Computed values

Task: estimate the PBE0@PBE result for a (101)-oriented surface of tetragonal magnesium zinc oxide MgZnO2 [I4_1/amd, tetragonal] (7.7 Å thick layer).
Answer: conduction band minimum below the vacuum level 3.43 eV

Task: estimate the GGA-PBE result for a (111)-oriented surface of cubic Co [Fm-3m, cubic] (22.0 Å thick layer).
Answer: total magnetic moment per atom 1.64 μB/atom

Q: What does rev-vdW-DF2 give for a sheet of SnSb2S2Te2 [R3m] (2 layers) (remark: doubtful)?
A: The conduction band minimum below the vacuum level is 4.30 eV.

Task: estimate the r2SCAN meta-GGA result for the (111) surface of diamond-cubic Ge [Fd-3m] (13.3 Å film, hydrogen-capped).
Answer: conduction band minimum below the vacuum level 4.09 eV

Task: estimate the r2SCAN meta-GGA result for a (010) surface slab of tungsten zirconium silicide WZrSi2 (thickness ≈ 10 Å, indices referred to the ordered cell, Ta substituted for the outermost Zr).
Answer: workfunction 4.06 eV

Task: estimate the GGA-PBEsol result for a (10-10)-oriented surface of NiAs-type PtSn (10.7 Å thick layer).
Answer: density of states N(E) averaged over approximately EF ± 0.2 eV 0.423 states/eV per atom

Task: estimate the optB88-vdW result for neutral S on the Hg site in trigonal Cd3HgSTe3 [P3m1, trigonal] (32 atoms/cell).
Answer: calculated max. energy gap near EF 0.288 eV and calculated energy gap between occupied and unoccupied states 0.288 eV

Task: estimate the GGA-PBEsol result for the (110) surface of HfTiNbN3 [I4mm] (8.7 Å film).
Answer: density of states N(E) averaged over approximately EF ± 0.2 eV 0.418 states/eV per atom

Task: estimate the PBE+D3(BJ) result for a neutral vacant B site (site 1 of 3) in monoclinic AlBN2 [Cm, monoclinic] (36 atoms/cell).
Answer: average nearest-neighbor outward relaxation at the defect site 0.286 angstrom and maximum atomic displacement in the host lattice 0.309 angstrom

Task: estimate the HSEsol result for a (001)-oriented surface of tetragonal beryllium oxide BeO [P4_2/mnm, tetragonal] (4.0 Å thick layer).
Answer: ionization potential 7.97 eV

Task: estimate the GGA-PBEsol result for a (10-10)-oriented surface of hexagonal tantalum niobium nitride Ta5NbN6 [P-62m, hexagonal] (13.5 Å thick layer).
Answer: workfunction 4.67 eV

Q: What does TPSS give for a neutral vacant S site (site 1 of 2) in rhombohedral aluminum indium sulfide AlIn3S6 [R3, rhombohedral] (30-atom supercell, referenced to the pure elements) (remark: doubtful: it includes the strain energy of another functional's geometry)?
A: The E_f is 2.04 eV.

Q: What does MEAM (force field) give for a (111)-oriented surface of L12 Fe3Ni (8.0 Å thick layer)?
A: The surface energy is 2.00 J/m^2.

Task: estimate the r2SCAN meta-GGA result for Cl substituting for S (site 3 of 5) in Cd4HgS5 [Cm] (1 in 15) (remark: doubtful).
Answer: total spin moment per cell 0.051 Bohr magnetons and max. atomic spin moment ms 0.004 Bohr magnetons

Q: What does PBE+D3(BJ) give for a two-dimensional structure of monoclinic Sn3S2Se4 [Cm, monoclinic] (1-layer-thick film) (remark: doubtful)?
A: The ionization potential is 5.95 eV.

Q: What does HSEsol give for a (11-20)-oriented surface of hexagonal WO3 [P6/mmm, hexagonal] (8.6 Å thick layer)?
A: The calculated energy gap is 1.67 eV.
Experiment gives WO3 (hexagonal, P6/mmm) an optical gap of 3.17 eV (nanostructure, hydrothermal nanosheet film grown with 20% ethanol, UV-Vis Tauc plot).

Q: What does GGA-PBE give for a (10-10)-oriented surface of trigonal Ti3CN2 [P-3m1, trigonal] (10.5 Å thick layer)?
A: The ⟨dNN⟩ is 2.021 angstrom, the distance between the top and bottom atomic planes of the slab is 9.221 angstrom and the separation of the closest pair of atoms is 1.893 angstrom.

Task: estimate the r²SCAN+rVV10 result for a (0001) film of LaAl3 (about 9 Å thick) (remark: doubtful).
Answer: density of states N(E) averaged over approximately EF ± 0.2 eV 0.525 states/eV per atom

Q: What does r2SCAN meta-GGA give for a neutral Cl interstitial in LaBi2O4Cl [P4/mmm] (32-atom cell) (remark: doubtful)?
A: The total spin moment per cell is 0.326 Bohr magnetons and the max. atomic spin moment ms is 0.044 Bohr magnetons.

Q: What does HSE03 give for Nb substituting for Ge in HfGeO4 [I41/a] (1 in 4)?
A: The calculated max. energy gap near EF is 3.293 eV, the calculated energy gap between occupied and unoccupied states is 1.600 eV, the total spin moment per cell is 1 Bohr magnetons and the max. atomic spin moment ms is 0.430 Bohr magnetons.

Task: estimate the r2SCAN meta-GGA result for a neutral vacant Te site (next to 3 Al) in a sheet of indium gallium aluminum telluride InGa2Al3Te6 (36 atoms/cell) (remark: doubtful).
Answer: ionization potential 5.14 eV

Task: estimate the GGA-PBE result for monoclinic SnSi3Ge3C [Cm, monoclinic].
Answer: density of states N(E) averaged over approximately EF ± 0.4 eV 0.167 states/eV per atom

Task: estimate the PET-MAD-S 1.6+D3(BJ) (machine-learned potential) result for Se on the Sb site in trigonal GaAlAsSb [P3m1, trigonal] (-2% biaxial strain in the (0001) plane (indexed on the ordered cell), 1 in 9).
Answer: ΔE_sub -0.81 eV

Task: estimate the GGA-PBE result for a (010)-oriented surface of orthorhombic zirconium titanium nitride Zr3TiN2 [Amm2, orthorhombic] (11.5 Å thick layer).
Answer: density of states N(E) averaged over approximately EF ± 0.2 eV 0.845 states/eV per atom

Task: estimate the r2SCAN meta-GGA result for HfZrTi2O8 [Pmmm].
Answer: average nearest-neighbor distance around Hf (CN = 6) 2.054 angstrom

Q: What does DFT-LDA give for tetragonal cobalt nickel ruthenium silicide Co2NiRuSi8 [I4/mmm, tetragonal]?
A: The ΔEf is -0.52 eV atom⁻¹.

Task: estimate the PET-OMat-S+D3(BJ) (machine-learned potential) result for a two-dimensional structure of monoclinic copper gallium iodide CuGaI4 [C2/m, monoclinic] (1-layer-thick film).
Answer: ΔEf -0.45 eV atom⁻¹

Q: What does DFT-LDA give for a (110)-oriented surface of tetragonal Pb3S2Se [I4/mmm, tetragonal] (11.9 Å thick layer)?
A: The conduction band minimum below the vacuum level is 3.70 eV.

Task: estimate the HSE06@PBE result for ZnGeN2 [R-3m].
Answer: calculated max. energy gap near EF 1.866 eV and calculated energy gap between occupied and unoccupied states 1.866 eV
In the lab, ZnGeN2 (Pna21) shows a band gap of 3.2 eV.

Q: What does WC give for a (001)-oriented surface of NaCl-type AgCl (13.6 Å thick layer)?
A: The calculated energy gap is 0.82 eV.
Experimentally, bulk AgCl (Fm-3m) has a band gap of 3.2 eV (298 K).

Q: What does GGA-PBE give for tetragonal LaScTaNbO8 [I-4, tetragonal]?
A: The ΔEf is -3.11 eV atom⁻¹.

Q: What does GGA-PBEsol give for a neutral vacant Sb site in trigonal InGa2SbBi2 [P3m1, trigonal] (24-atom supercell, referenced to the pure elements)?
A: The E_f is 1.96 eV.